Relaxed structures from a DFT study of Cr at the coincidence interface of Mo(110) with β-Si3N4(0001)

They can include metastable forms and reference structures, such as a clean host or a free molecule. Learned potentials proposed many of the starting structures, and made any amorphous part.

A slab (CrMo90N64Si48, net moment 2 μB), relaxed in r2SCAN with the first 43 atoms held:
203
Lattice="0 7.7175 0 -13.6428 0 0 0 0 36.51" pbc="T T F"
N -2.222 1.028 15.489
N -11.529 1.501 15.456
N -6.637 1.457 15.515
Si -1.19 2.458 15.539
N -9.056 4.964 15.523
N -4.761 5.199 15.489
N -13.46 5.405 15.544
Si -8.401 1.648 15.637
Si -4.013 3.615 15.604
N -2.261 3.849 15.639
Si -1.586 5.47 15.646
Si -10.848 7.625 15.613
Si -7.99 6.339 15.655
N -9.079 0.025 15.752
Si -12.052 2.371 16.849
Si -2.784 0.249 16.934
Si -5.623 1.343 16.92
N -0.108 2.521 16.851
Si -5.175 6.053 16.932
N -4.514 7.683 16.855
N -8.998 2.539 17.006
N -4.45 2.666 16.996
N -11.335 4.028 17.02
Si -9.538 4.213 17.011
Si -12.49 5.491 16.966
N -6.906 6.341 17.044
N -11.491 6.929 17.059
N -2.11 6.243 17.164
Mo -10.009 7.399 18.808
Mo -0.08 2.378 18.908
Mo -10.734 2.497 18.911
Mo -8.019 2.453 18.875
Mo -2.741 2.455 18.899
Mo -0.84 5.131 18.929
Mo -3.559 5.167 18.913
Mo -12.633 7.645 18.93
Mo -7.268 7.608 18.887
Mo -5.392 2.706 18.978
Mo -6.336 5.132 18.998
Mo -1.684 7.586 19.049
Mo -4.545 7.692 19.109
Mo -11.815 4.852 19.179
Mo -9.018 5.067 19.243
N -2.329 4.334 6.607
N -9.192 0.095 6.742
Cr -0.263 1.206 6.693
Si -0.753 3.567 6.794
N -1.813 7.704 6.834
N -11.887 1.335 6.924
N -6.684 1.492 6.908
N -9.167 4.987 6.93
N -4.941 5.333 6.857
Si -11.017 7.579 6.863
Si -3.951 4.093 7.1
N -0.04 5.172 7.097
Si -1.613 5.967 7.114
Si -8.268 1.49 7.162
Si -8.354 6.35 7.169
N -4.59 0.069 8.222
Si -5.613 1.503 8.203
N -4.413 2.865 8.248
Si -5.362 6.169 8.233
Si -2.839 0.062 8.314
Si -12.056 2.298 8.316
N -0.255 2.498 8.28
N -11.411 3.902 8.266
Si -9.642 4.116 8.277
N -8.982 2.465 8.371
Si -12.471 5.291 8.359
N -7.126 6.418 8.371
N -11.432 6.703 8.364
N -2.318 6.174 8.653
N -2.274 0.985 9.716
N -6.591 1.54 9.748
N -4.898 5.263 9.747
N -9.122 0.036 9.775
N -11.631 1.441 9.775
Si -8.367 1.655 9.824
Si -1.27 2.403 9.752
Si -4.064 3.697 9.776
N -2.289 3.808 9.804
N -9.126 4.901 9.799
N -13.443 5.318 9.845
Si -8.083 6.322 9.844
Si -10.893 7.558 9.795
Si -1.576 5.397 9.933
N -4.574 0.005 11.185
Si -2.812 0.174 11.196
Si -5.613 1.438 11.187
Si -12.123 2.288 11.204
N -0.249 2.411 11.186
N -4.543 2.836 11.213
N -11.399 3.894 11.234
Si -9.636 4.08 11.239
Si -5.311 6.116 11.198
N -8.872 2.487 11.26
Si -12.438 5.316 11.263
N -7.076 6.318 11.261
N -2.062 6.3 11.329
N -11.379 6.73 11.257
N -2.287 1.025 12.632
N -11.609 1.449 12.639
N -6.603 1.467 12.646
Si -1.234 2.441 12.641
N -4.819 5.253 12.642
N -9.093 0.035 12.728
Si -8.364 1.641 12.705
Si -4.036 3.669 12.671
N -2.273 3.86 12.698
N -9.108 4.917 12.679
N -13.427 5.346 12.71
Si -8.05 6.329 12.72
Si -10.851 7.575 12.697
Si -1.558 5.467 12.755
N -4.565 0 14.105
Si -2.806 0.192 14.078
Si -5.611 1.426 14.083
Si -12.103 2.324 14.053
N -0.224 2.448 14.062
N -8.862 2.485 14.149
N -4.525 2.811 14.113
N -11.38 3.932 14.147
Si -9.605 4.089 14.128
Si -12.422 5.353 14.131
Si -5.285 6.101 14.089
N -7.044 6.316 14.152
N -2.079 6.308 14.182
N -11.358 6.759 14.16
Mo -11.741 1.157 21.085
Mo -9.005 1.202 21.11
Mo -1.759 3.776 21.105
Mo -13.568 6.318 21.148
Mo -6.294 1.241 21.183
Mo -3.562 1.245 21.162
Mo -0.847 1.193 21.208
Mo -12.669 3.71 21.193
Mo -7.19 3.77 21.232
Mo -4.475 3.813 21.184
Mo -10.841 6.347 21.191
Mo -2.662 6.338 21.179
Mo -8.094 6.413 21.231
Mo -5.404 6.36 21.187
Mo -9.903 3.725 21.252
Mo -13.573 2.464 23.394
Mo -10.84 2.468 23.404
Mo -8.107 2.479 23.422
Mo -5.373 2.492 23.407
Mo -2.656 2.498 23.402
Mo -11.759 5.054 23.41
Mo -9.029 5.063 23.431
Mo -6.299 5.058 23.419
Mo -3.565 5.066 23.401
Mo -0.836 5.05 23.394
Mo -12.655 7.618 23.407
Mo -9.943 7.636 23.399
Mo -7.205 7.642 23.4
Mo -4.473 7.639 23.413
Mo -1.748 7.632 23.392
Mo -11.754 1.195 25.629
Mo -9.023 1.199 25.642
Mo -6.294 1.205 25.641
Mo -3.562 1.203 25.629
Mo -0.836 1.2 25.624
Mo -12.661 3.769 25.632
Mo -9.935 3.769 25.634
Mo -7.202 3.774 25.643
Mo -4.473 3.777 25.641
Mo -1.745 3.771 25.627
Mo -13.574 6.343 25.63
Mo -10.843 6.345 25.643
Mo -8.116 6.349 25.645
Mo -2.653 6.345 25.633
Mo -5.383 6.353 25.639
Mo -13.572 2.484 27.871
Mo -10.844 2.488 27.879
Mo -8.117 2.487 27.879
Mo -5.382 2.485 27.879
Mo -2.654 2.485 27.873
Mo -11.755 5.057 27.874
Mo -9.023 5.062 27.883
Mo -6.294 5.058 27.88
Mo -3.565 5.058 27.875
Mo -0.837 5.058 27.875
Mo -12.664 7.632 27.875
Mo -9.937 7.631 27.878
Mo -7.205 7.633 27.881
Mo -4.476 7.629 27.877
Mo -1.748 7.63 27.874
Mo -11.757 1.201 30.003
Mo -9.026 1.202 30.006
Mo -6.294 1.198 30.003
Mo -3.562 1.201 30.005
Mo -0.838 1.201 30.003
Mo -12.661 3.773 30.005
Mo -9.938 3.772 30.005
Mo -7.203 3.774 30.004
Mo -4.471 3.773 30.003
Mo -1.743 3.773 29.999
Mo -13.573 6.344 30.002
Mo -10.844 6.347 30.007
Mo -8.117 6.343 30.005
Mo -5.384 6.346 30.004
Mo -2.655 6.347 30.001

A slab (CrMo89N64Si48, net moment 2.1 μB), relaxed in r2SCAN with the first 43 atoms held:
202
Lattice="0 7.7175 0 -13.6428 0 0 0 0 36.51" pbc="T T F"
N -2.222 1.028 15.489
N -11.529 1.501 15.456
N -6.637 1.457 15.515
Si -1.19 2.458 15.539
N -9.056 4.964 15.523
N -4.761 5.199 15.489
N -13.46 5.405 15.544
Si -8.401 1.648 15.637
Si -4.013 3.615 15.604
N -2.261 3.849 15.639
Si -1.586 5.47 15.646
Si -10.848 7.625 15.613
Si -7.99 6.339 15.655
N -9.079 0.025 15.752
Si -12.052 2.371 16.849
Si -2.784 0.249 16.934
Si -5.623 1.343 16.92
N -0.108 2.521 16.851
Si -5.175 6.053 16.932
N -4.514 7.683 16.855
N -8.998 2.539 17.006
N -4.45 2.666 16.996
N -11.335 4.028 17.02
Si -9.538 4.213 17.011
Si -12.49 5.491 16.966
N -6.906 6.341 17.044
N -11.491 6.929 17.059
N -2.11 6.243 17.164
Mo -10.009 7.399 18.808
Mo -0.08 2.378 18.908
Mo -10.734 2.497 18.911
Mo -8.019 2.453 18.875
Mo -2.741 2.455 18.899
Mo -0.84 5.131 18.929
Mo -3.559 5.167 18.913
Mo -12.633 7.645 18.93
Mo -7.268 7.608 18.887
Mo -5.392 2.706 18.978
Mo -6.336 5.132 18.998
Mo -1.684 7.586 19.049
Mo -4.545 7.692 19.109
Mo -11.815 4.852 19.179
Mo -9.018 5.067 19.243
N -2.411 3.797 6.497
N -9.098 0.028 6.713
N -1.875 0.226 6.807
N -11.558 1.437 6.895
N -6.64 1.444 6.903
N -9.15 4.946 6.907
N -4.888 5.222 6.892
Si -10.786 0.057 7.145
Si -8.218 1.482 7.145
Si -3.954 3.921 7.078
N -0.085 5.212 7.13
Si -8.269 6.263 7.15
Si -1.35 6.429 7.173
Si -0.992 3.716 7.252
N -4.593 0.025 8.236
Si -5.609 1.452 8.236
Si -12.1 2.282 8.239
Si -5.3 6.11 8.23
Si -2.848 0.129 8.268
N -0.218 2.623 8.312
N -4.47 2.807 8.322
N -11.4 3.898 8.256
Si -9.632 4.081 8.262
N -11.386 6.698 8.35
N -8.932 2.447 8.363
Si -12.441 5.277 8.379
N -7.088 6.366 8.372
N -2.233 6.221 8.601
N -2.277 1.003 9.721
Si -1.247 2.399 9.744
N -2.271 3.823 9.748
N -9.125 0.024 9.76
N -11.676 1.43 9.753
N -6.596 1.493 9.769
Si -8.353 1.64 9.827
Si -4.068 3.678 9.781
N -9.121 4.883 9.785
N -4.857 5.257 9.765
N -13.419 5.353 9.848
Si -8.071 6.301 9.832
Si -10.896 7.574 9.832
Si -1.565 5.425 9.913
N -4.567 0.004 11.194
Si -2.807 0.183 11.187
Si -5.607 1.429 11.198
Si -12.132 2.286 11.191
N -0.251 2.417 11.191
N -4.537 2.83 11.228
N -11.397 3.889 11.229
Si -9.633 4.071 11.231
Si -5.298 6.114 11.199
N -8.873 2.476 11.256
Si -12.431 5.311 11.273
N -7.071 6.307 11.255
N -2.06 6.303 11.318
N -11.371 6.724 11.268
N -2.283 1.022 12.634
N -11.609 1.448 12.632
Si -1.235 2.44 12.641
N -4.817 5.253 12.648
N -9.089 0.031 12.725
N -6.601 1.466 12.653
Si -8.361 1.638 12.706
Si -4.037 3.669 12.676
N -2.274 3.86 12.685
N -9.107 4.912 12.673
N -13.426 5.345 12.71
Si -1.56 5.468 12.746
Si -8.046 6.323 12.715
Si -10.847 7.578 12.706
Si -12.103 2.324 14.049
N -4.564 0 14.108
Si -2.805 0.191 14.077
Si -5.608 1.426 14.087
N -0.224 2.45 14.062
N -8.862 2.483 14.147
N -4.523 2.81 14.117
N -11.38 3.932 14.144
Si -9.604 4.088 14.126
Si -12.423 5.352 14.132
Si -5.284 6.102 14.091
N -7.044 6.314 14.15
N -2.078 6.305 14.178
N -11.358 6.758 14.162
Mo -11.74 1.157 21.086
Mo -9.004 1.203 21.11
Mo -1.759 3.777 21.103
Mo -13.568 6.317 21.148
Mo -6.293 1.24 21.182
Mo -3.562 1.245 21.16
Mo -0.846 1.193 21.209
Mo -12.668 3.709 21.193
Mo -7.19 3.77 21.233
Mo -4.474 3.813 21.183
Mo -10.841 6.347 21.191
Mo -2.66 6.339 21.18
Mo -8.094 6.414 21.232
Mo -5.404 6.36 21.188
Mo -9.904 3.726 21.253
Mo -13.574 2.463 23.391
Mo -10.839 2.469 23.407
Mo -8.105 2.48 23.417
Mo -5.373 2.493 23.406
Mo -2.655 2.498 23.401
Mo -0.833 5.05 23.395
Mo -11.757 5.055 23.414
Mo -9.029 5.065 23.43
Mo -6.298 5.059 23.418
Mo -3.564 5.066 23.4
Mo -12.654 7.618 23.407
Mo -9.944 7.635 23.403
Mo -7.207 7.643 23.401
Mo -4.473 7.64 23.412
Mo -1.748 7.632 23.39
Mo -11.757 1.198 25.628
Mo -9.024 1.198 25.645
Mo -6.293 1.204 25.638
Mo -3.562 1.204 25.626
Mo -0.831 1.201 25.628
Mo -12.66 3.771 25.635
Mo -9.931 3.767 25.634
Mo -7.207 3.774 25.645
Mo -4.472 3.776 25.638
Mo -1.744 3.773 25.624
Mo -13.575 6.347 25.628
Mo -10.842 6.346 25.645
Mo -8.114 6.347 25.644
Mo -2.653 6.347 25.629
Mo -5.382 6.353 25.635
Mo -13.574 2.484 27.866
Mo -10.843 2.488 27.88
Mo -8.113 2.487 27.876
Mo -5.383 2.486 27.875
Mo -2.651 2.485 27.87
Mo -11.761 5.043 27.851
Mo -9.038 5.071 27.901
Mo -6.293 5.056 27.871
Mo -3.565 5.059 27.872
Mo -0.838 5.063 27.873
Mo -12.647 7.623 27.893
Mo -9.928 7.647 27.857
Mo -7.201 7.629 27.879
Mo -4.474 7.629 27.874
Mo -1.749 7.633 27.865
Mo -11.793 1.239 30.004
Mo -9.043 1.188 29.983
Mo -6.295 1.206 29.995
Mo -3.56 1.191 29.998
Mo -0.834 1.204 30.006
Mo -9.902 3.733 30.004
Mo -12.643 3.788 29.983
Mo -7.203 3.772 30.006
Mo -4.472 3.785 29.996
Mo -1.738 3.766 29.991
Cr -10.843 6.345 30.032
Mo -8.069 6.333 30.002
Mo -5.386 6.345 30.003
Mo -2.65 6.35 30
Mo -13.617 6.355 29.999

A slab (CrMo89N64Si48), relaxed in r2SCAN with the first 43 atoms held:
202
Lattice="0 7.7175 0 -13.6428 0 0 0 0 36.51" pbc="T T F"
N -2.222 1.028 15.489
N -11.529 1.501 15.456
N -6.637 1.457 15.515
Si -1.19 2.458 15.539
N -9.056 4.964 15.523
N -4.761 5.199 15.489
N -13.46 5.405 15.544
Si -8.401 1.648 15.637
Si -4.013 3.615 15.604
N -2.261 3.849 15.639
Si -1.586 5.47 15.646
Si -10.848 7.625 15.613
Si -7.99 6.339 15.655
N -9.079 0.025 15.752
Si -12.052 2.371 16.849
Si -2.784 0.249 16.934
Si -5.623 1.343 16.92
N -0.108 2.521 16.851
Si -5.175 6.053 16.932
N -4.514 7.683 16.855
N -8.998 2.539 17.006
N -4.45 2.666 16.996
N -11.335 4.028 17.02
Si -9.538 4.213 17.011
Si -12.49 5.491 16.966
N -6.906 6.341 17.044
N -11.491 6.929 17.059
N -2.11 6.243 17.164
Mo -10.009 7.399 18.808
Mo -0.08 2.378 18.908
Mo -10.734 2.497 18.911
Mo -8.019 2.453 18.875
Mo -2.741 2.455 18.899
Mo -0.84 5.131 18.929
Mo -3.559 5.167 18.913
Mo -12.633 7.645 18.93
Mo -7.268 7.608 18.887
Mo -5.392 2.706 18.978
Mo -6.336 5.132 18.998
Mo -1.684 7.586 19.049
Mo -4.545 7.692 19.109
Mo -11.815 4.852 19.179
Mo -9.018 5.067 19.243
N -2.411 3.794 6.497
N -9.099 0.029 6.713
N -1.874 0.229 6.808
N -11.558 1.438 6.895
N -6.641 1.446 6.903
N -9.151 4.947 6.907
N -4.887 5.223 6.893
Si -10.787 0.058 7.145
Si -8.218 1.484 7.145
Si -3.953 3.922 7.079
N -0.086 5.214 7.13
Si -8.27 6.264 7.151
Si -1.349 6.432 7.174
Si -0.993 3.718 7.253
N -4.594 0.026 8.236
Si -5.61 1.453 8.237
Si -12.1 2.283 8.24
Si -5.301 6.111 8.23
Si -2.849 0.13 8.269
N -0.218 2.625 8.313
N -4.471 2.808 8.323
N -11.401 3.899 8.256
Si -9.633 4.082 8.263
N -11.387 6.699 8.35
N -8.933 2.447 8.364
Si -12.442 5.278 8.379
N -7.088 6.366 8.372
N -2.233 6.223 8.601
N -2.277 1.004 9.722
Si -1.247 2.401 9.744
N -2.271 3.824 9.748
N -9.125 0.025 9.761
N -11.676 1.431 9.753
N -6.597 1.494 9.769
Si -8.354 1.641 9.827
Si -4.068 3.679 9.781
N -9.122 4.884 9.785
N -4.857 5.258 9.765
N -13.419 5.354 9.848
Si -8.071 6.301 9.833
Si -10.896 7.575 9.832
Si -1.565 5.426 9.913
N -4.567 0.005 11.195
Si -2.807 0.184 11.187
Si -5.607 1.429 11.199
Si -12.132 2.286 11.191
N -0.252 2.418 11.191
N -4.537 2.831 11.228
N -11.397 3.889 11.229
Si -9.633 4.071 11.231
Si -5.298 6.115 11.199
N -8.873 2.477 11.257
Si -12.432 5.311 11.273
N -7.071 6.307 11.256
N -2.06 6.304 11.318
N -11.371 6.725 11.268
N -2.283 1.023 12.634
N -11.609 1.449 12.632
Si -1.236 2.44 12.641
N -4.817 5.254 12.648
N -9.09 0.032 12.725
N -6.601 1.466 12.653
Si -8.361 1.639 12.706
Si -4.038 3.67 12.676
N -2.274 3.861 12.685
N -9.107 4.912 12.673
N -13.427 5.346 12.71
Si -1.56 5.468 12.746
Si -8.046 6.323 12.715
Si -10.847 7.578 12.707
Si -12.103 2.324 14.05
N -4.565 0 14.109
Si -2.805 0.191 14.077
Si -5.609 1.426 14.087
N -0.224 2.45 14.062
N -8.862 2.483 14.147
N -4.523 2.81 14.117
N -11.38 3.932 14.144
Si -9.604 4.088 14.126
Si -12.423 5.352 14.132
Si -5.284 6.102 14.091
N -7.044 6.315 14.151
N -2.078 6.306 14.178
N -11.358 6.758 14.162
Mo -11.741 1.157 21.086
Mo -9.004 1.202 21.11
Mo -1.759 3.776 21.105
Mo -13.568 6.318 21.148
Mo -6.294 1.241 21.183
Mo -3.563 1.245 21.163
Mo -0.848 1.194 21.208
Mo -12.668 3.71 21.194
Mo -7.189 3.77 21.232
Mo -4.475 3.813 21.184
Mo -10.84 6.347 21.191
Mo -2.662 6.338 21.179
Mo -8.093 6.413 21.231
Mo -5.404 6.361 21.187
Mo -9.902 3.726 21.253
Mo -13.573 2.465 23.393
Mo -10.838 2.469 23.403
Mo -8.105 2.48 23.42
Mo -5.374 2.494 23.408
Mo -2.659 2.499 23.404
Mo -11.758 5.055 23.409
Mo -9.026 5.063 23.431
Mo -6.299 5.059 23.422
Mo -3.567 5.068 23.402
Mo -0.835 5.051 23.393
Mo -12.654 7.618 23.405
Mo -9.939 7.635 23.401
Mo -7.203 7.642 23.4
Mo -4.473 7.639 23.412
Mo -1.748 7.632 23.39
Mo -11.752 1.197 25.625
Mo -9.017 1.203 25.639
Mo -6.293 1.206 25.636
Mo -3.567 1.2 25.626
Mo -0.837 1.2 25.621
Mo -12.659 3.77 25.629
Mo -9.928 3.772 25.631
Mo -4.485 3.785 25.647
Mo -1.748 3.772 25.625
Mo -13.574 6.344 25.627
Mo -10.839 6.346 25.641
Mo -2.658 6.344 25.629
Mo -7.191 3.789 25.657
Mo -8.102 6.343 25.651
Mo -5.392 6.341 25.651
Mo -13.572 2.484 27.866
Mo -10.838 2.493 27.873
Mo -8.102 2.502 27.862
Mo -5.392 2.506 27.865
Mo -2.661 2.484 27.864
Mo -11.75 5.058 27.866
Mo -8.994 5.064 27.87
Cr -6.293 5.058 27.878
Mo -3.593 5.058 27.862
Mo -0.84 5.058 27.867
Mo -12.662 7.634 27.87
Mo -9.928 7.634 27.868
Mo -7.192 7.613 27.867
Mo -4.489 7.616 27.86
Mo -1.753 7.627 27.868
Mo -11.754 1.204 29.993
Mo -9.012 1.207 29.985
Mo -6.293 1.2 29.983
Mo -3.575 1.198 29.984
Mo -0.839 1.2 29.993
Mo -12.658 3.774 29.994
Mo -9.926 3.772 29.988
Mo -7.183 3.799 29.952
Mo -4.491 3.785 29.969
Mo -1.751 3.774 29.981
Mo -13.574 6.345 29.991
Mo -10.835 6.349 29.988
Mo -8.095 6.334 29.971
Mo -5.401 6.323 29.952
Mo -2.664 6.349 29.985

A slab (CrMo90N64Si48, net moment 3.6 μB), relaxed in r2SCAN with the first 43 atoms held:
203
Lattice="0 7.7175 0 -13.6428 0 0 0 0 36.51" pbc="T T F"
N -2.222 1.028 15.489
N -11.529 1.501 15.456
N -6.637 1.457 15.515
Si -1.19 2.458 15.539
N -9.056 4.964 15.523
N -4.761 5.199 15.489
N -13.46 5.405 15.544
Si -8.401 1.648 15.637
Si -4.013 3.615 15.604
N -2.261 3.849 15.639
Si -1.586 5.47 15.646
Si -10.848 7.625 15.613
Si -7.99 6.339 15.655
N -9.079 0.025 15.752
Si -12.052 2.371 16.849
Si -2.784 0.249 16.934
Si -5.623 1.343 16.92
N -0.108 2.521 16.851
Si -5.175 6.053 16.932
N -4.514 7.683 16.855
N -8.998 2.539 17.006
N -4.45 2.666 16.996
N -11.335 4.028 17.02
Si -9.538 4.213 17.011
Si -12.49 5.491 16.966
N -6.906 6.341 17.044
N -11.491 6.929 17.059
N -2.11 6.243 17.164
Mo -10.009 7.399 18.808
Mo -0.08 2.378 18.908
Mo -10.734 2.497 18.911
Mo -8.019 2.453 18.875
Mo -2.741 2.455 18.899
Mo -0.84 5.131 18.929
Mo -3.559 5.167 18.913
Mo -12.633 7.645 18.93
Mo -7.268 7.608 18.887
Mo -5.392 2.706 18.978
Mo -6.336 5.132 18.998
Mo -1.684 7.586 19.049
Mo -4.545 7.692 19.109
Mo -11.815 4.852 19.179
Mo -9.018 5.067 19.243
N -2.411 3.797 6.497
N -9.098 0.028 6.713
N -1.874 0.228 6.808
N -11.558 1.437 6.895
N -6.641 1.445 6.903
N -9.15 4.946 6.907
N -4.888 5.223 6.893
Si -10.787 0.058 7.145
Si -8.218 1.483 7.145
Si -3.953 3.922 7.079
N -0.086 5.213 7.13
Si -8.27 6.264 7.15
Si -1.35 6.43 7.173
Si -0.992 3.717 7.252
N -4.594 0.026 8.236
Si -5.609 1.452 8.236
Si -12.1 2.283 8.239
Si -5.301 6.111 8.23
Si -2.848 0.13 8.269
N -0.218 2.624 8.312
N -4.47 2.808 8.322
N -11.401 3.898 8.256
Si -9.632 4.082 8.262
N -8.933 2.447 8.364
Si -12.441 5.278 8.379
N -7.088 6.366 8.372
N -11.387 6.698 8.35
N -2.233 6.222 8.601
N -2.277 1.004 9.722
Si -1.247 2.4 9.744
N -2.271 3.824 9.748
N -9.125 0.025 9.761
N -11.676 1.431 9.753
N -6.597 1.494 9.769
Si -8.353 1.641 9.827
Si -4.068 3.679 9.781
N -9.121 4.884 9.785
N -4.857 5.258 9.766
N -13.419 5.353 9.848
Si -8.071 6.301 9.833
Si -10.896 7.574 9.832
Si -1.565 5.426 9.913
N -4.567 0.004 11.195
Si -2.807 0.184 11.187
Si -5.607 1.429 11.199
Si -12.132 2.286 11.191
N -0.251 2.417 11.191
N -4.537 2.831 11.228
N -11.397 3.889 11.229
Si -9.633 4.071 11.231
Si -5.298 6.114 11.199
N -8.873 2.476 11.257
Si -12.432 5.311 11.273
N -7.071 6.307 11.256
N -2.06 6.304 11.318
N -11.371 6.725 11.268
N -2.283 1.023 12.634
N -11.609 1.448 12.632
Si -1.236 2.44 12.641
N -4.817 5.254 12.648
N -9.09 0.032 12.725
N -6.601 1.466 12.653
Si -8.361 1.639 12.706
Si -4.037 3.67 12.676
N -2.274 3.861 12.685
N -9.107 4.912 12.673
N -13.427 5.346 12.71
Si -1.56 5.468 12.746
Si -8.046 6.323 12.715
Si -10.847 7.578 12.707
Si -12.103 2.324 14.05
N -4.564 0 14.109
Si -2.805 0.191 14.077
Si -5.609 1.426 14.087
N -0.224 2.45 14.062
N -8.862 2.483 14.147
N -4.523 2.81 14.117
N -11.38 3.932 14.144
Si -9.604 4.088 14.126
Si -12.423 5.352 14.132
Si -5.284 6.102 14.091
N -7.044 6.314 14.151
N -2.078 6.306 14.178
N -11.358 6.758 14.162
Mo -11.741 1.158 21.087
Mo -9.004 1.202 21.111
Mo -1.758 3.777 21.105
Mo -13.568 6.319 21.148
Mo -6.294 1.242 21.185
Mo -3.562 1.245 21.162
Mo -0.847 1.194 21.208
Mo -12.668 3.71 21.194
Mo -7.189 3.77 21.233
Mo -4.474 3.814 21.184
Mo -10.84 6.347 21.191
Mo -2.661 6.339 21.179
Mo -8.093 6.415 21.231
Mo -5.403 6.36 21.187
Mo -9.902 3.726 21.253
Mo -13.572 2.466 23.396
Mo -10.838 2.47 23.406
Mo -8.107 2.48 23.424
Mo -5.372 2.492 23.409
Mo -2.655 2.498 23.403
Mo -11.757 5.056 23.411
Mo -9.029 5.064 23.432
Mo -6.3 5.057 23.419
Mo -3.565 5.066 23.402
Mo -0.834 5.052 23.395
Mo -12.652 7.621 23.405
Mo -9.941 7.637 23.4
Mo -7.205 7.642 23.401
Mo -4.472 7.639 23.415
Mo -1.746 7.634 23.393
Mo -11.752 1.197 25.629
Mo -9.022 1.2 25.645
Mo -6.294 1.207 25.641
Mo -3.561 1.203 25.629
Mo -0.834 1.201 25.624
Mo -12.658 3.768 25.632
Mo -9.933 3.771 25.637
Mo -7.202 3.775 25.644
Mo -4.472 3.778 25.641
Mo -1.742 3.773 25.626
Mo -13.572 6.344 25.63
Mo -10.842 6.347 25.646
Mo -2.652 6.346 25.631
Mo -8.114 6.35 25.648
Mo -5.383 6.355 25.639
Mo -13.567 2.488 27.869
Mo -10.844 2.492 27.881
Mo -8.114 2.486 27.882
Mo -5.383 2.485 27.877
Mo -2.652 2.486 27.865
Mo -11.753 5.062 27.873
Mo -9.02 5.063 27.886
Mo -6.289 5.05 27.882
Mo -3.563 5.062 27.867
Mo -0.827 5.073 27.857
Mo -12.666 7.643 27.877
Mo -9.938 7.633 27.882
Mo -7.202 7.632 27.881
Mo -4.481 7.617 27.859
Mo -1.747 7.63 27.868
Mo -11.764 1.209 30.012
Mo -9.023 1.203 30.009
Mo -6.297 1.207 30.016
Mo -3.577 1.177 30.011
Mo -0.847 1.215 30.049
Mo -12.654 3.77 30.019
Mo -9.937 3.774 30.008
Mo -7.193 3.77 30.012
Mo -4.457 3.762 30.048
Mo -1.727 3.801 30.003
Mo -8.115 6.343 30.007
Mo -5.377 6.34 29.998
Mo -2.653 6.348 30.022
Mo -13.574 6.353 29.997
Mo -10.842 6.351 30.009
Cr -2.656 2.494 32.076
